DFT results

| crystal | space group | system | functional | remark | result |
|---|---|---|---|---|---|
| rutile stannic oxide | P4₂/mnm | Zn in an interstitial position, each chemical potential set to the energy per atom of the pure element | r²SCAN with HSE06 band edges | a lower state may be missing; not checked against measurements | formation energy with the Fermi level at midgap -1.11 eV; thermodynamically stable charge state at E_F = E_VBM + E_g/2 2 e |
| ferroelectric orthorhombic zirconium oxide | - | Sc incorporated on the Zr sublattice, each chemical potential set to the energy per atom of the pure element | rev-vdW-DF2 with HSE06 band edges | not checked against measurements | formation energy with the Fermi level at midgap 0.59 eV; thermodynamically stable charge state at E_F = E_VBM + E_g/2 -1 e |
| Dy2O3 | Ia-3 | interstitial Cl, with the pure elements as reservoirs | HSE | a lower state may be missing; the guest may have taken a host atom's site; the guest's 4f shell is frozen; not checked against measurements | formation energy with the Fermi level at midgap 2.05 eV; thermodynamically stable charge state at E_F = E_VBM + E_g/2 -1 e; defect formation energy at the valence band maximum (q = 0) 3.28 eV; defect formation energy at the valence band maximum (q = -1) 4.79 eV |
| cuprite dicopper oxide | - | Bi incorporated on the Cu sublattice, each chemical potential set to the energy per atom of the pure element | HSE | not checked against measurements | formation energy with the Fermi level at midgap 1.86 eV; thermodynamically stable charge state at E_F = E_VBM + E_g/2 0.00 e; defect formation energy at the valence band maximum (q = +2) 1.04 eV; defect formation energy at the valence band maximum (q = +1) 1.17 eV; defect formation energy at the valence band maximum (q = 0) 1.86 eV; defect formation energy at the valence band maximum (q = -1) 3.78 eV |
| HfZrO₄ (hafnium zirconate) | P2₁ | P in an interstitial position, ordered alloy, chemical potentials referenced to the elemental phases | HSE | a lower state may be missing; not checked against measurements | formation energy with the Fermi level at midgap 3.93 eV; thermodynamically stable charge state at E_F = E_VBM + E_g/2 3 e; defect formation energy at the valence band maximum (q = +3) -4.69 eV; defect formation energy at the valence band maximum (q = +1) 2.19 eV; defect formation energy at the valence band maximum (q = -1) 9.83 eV |
| h-BN | P63/mmc | H on N's site, with the pure elements as reservoirs | rev-vdW-DF2 with HSE06 band edges | not checked against measurements | formation energy with the Fermi level at midgap 6.40 eV; thermodynamically stable charge state at E_F = E_VBM + E_g/2 0.00 e |
| ZnInGaO₄ (IGZO) | R3m | H in an interstitial position, each chemical potential set to the energy per atom of the pure element | HSE | a lower state may be missing; not checked against measurements | formation energy with the Fermi level at midgap -0.88 eV; thermodynamically stable charge state at E_F = E_VBM + E_g/2 1 e; defect formation energy at the valence band maximum (q = +1) -2.40 eV |
| CuAu-ordered GaAlAs₂ | - | Ru incorporated on the Al sublattice, ordered alloy, chemical potentials referenced to the elemental phases | rev-vdW-DF2 with HSE06 band edges | not checked against measurements | formation energy with the Fermi level at midgap 2.73 eV; thermodynamically stable charge state at E_F = E_VBM + E_g/2 1 e |
| ZB gallium(III) arsenide | - | Co incorporated on the Ga sublattice, each chemical potential set to the energy per atom of the pure element | HSE | a hybrid suits this metal reservoir poorly; not checked against measurements | formation energy with the Fermi level at midgap 0.63 eV; thermodynamically stable charge state at E_F = E_VBM + E_g/2 -1 e; defect formation energy at the valence band maximum (q = 0) 1.17 eV; defect formation energy at the valence band maximum (q = -1) 1.31 eV |
| 2H-molybdenum(IV) sulfide | P6₃/mmc | Li in an interstitial position, each chemical potential set to the energy per atom of the pure element | rev-vdW-DF2 with HSE06 band edges | a lower state may be missing; not checked against measurements | formation energy with the Fermi level at midgap -1.05 eV; thermodynamically stable charge state at E_F = E_VBM + E_g/2 1 e |
| 3C-carborundum | F4̄3m | Mg incorporated on the Si sublattice, each chemical potential set to the energy per atom of the pure element | r²SCAN with HSE06 band edges + a polaron self-interaction correction | not checked against measurements | formation energy with the Fermi level at midgap 4.61 eV; thermodynamically stable charge state at E_F = E_VBM + E_g/2 -1 e |
| cubic Y2O3 | Ia-3 | B on Y's site, on the 8a site with 6 O neighbours at a mean 2.28 Å, with the pure elements as reservoirs | HSE | a hybrid suits this metal reservoir poorly; not checked against measurements | formation energy with the Fermi level at midgap 5.27 eV; thermodynamically stable charge state at E_F = E_VBM + E_g/2 0.00 e; defect formation energy at the valence band maximum (q = +4) 1.91 eV; defect formation energy at the valence band maximum (q = +3) 2.62 eV; defect formation energy at the valence band maximum (q = +1) 4.27 eV; defect formation energy at the valence band maximum (q = 0) 5.27 eV |
| zinc-blende GeSi | - | W incorporated on the Ge sublattice, each chemical potential set to the energy per atom of the pure element | rev-vdW-DF2 with HSE06 band edges | not checked against measurements | formation energy with the Fermi level at midgap 3.55 eV; thermodynamically stable charge state at E_F = E_VBM + E_g/2 0.00 e |
| YAG (yttrium aluminum garnet) | - | In incorporated on the Y sublattice, each chemical potential set to the energy per atom of the pure element | HSE | a hybrid suits this metal reservoir poorly; not checked against measurements | formation energy with the Fermi level at midgap 6.04 eV; thermodynamically stable charge state at E_F = E_VBM + E_g/2 0.00 e; defect formation energy at the valence band maximum (q = +2) 5.09 eV; defect formation energy at the valence band maximum (q = 0) 6.04 eV |
| GaAl₇N₈ | Cm | Ni in an interstitial position, ordered alloy, chemical potentials referenced to the elemental phases | rev-vdW-DF2 with HSE06 band edges | a lower state may be missing; not checked against measurements | formation energy with the Fermi level at midgap 4.89 eV; thermodynamically stable charge state at E_F = E_VBM + E_g/2 0.00 e |
| zinc-blende indium(III) antimonide | - | Cl in an interstitial position, each chemical potential set to the energy per atom of the pure element | rev-vdW-DF2 with HSE06 band edges | an unsure finite-size correction; a lower state may be missing; not checked against measurements | formation energy with the Fermi level at midgap -0.22 eV; thermodynamically stable charge state at E_F = E_VBM + E_g/2 1 e |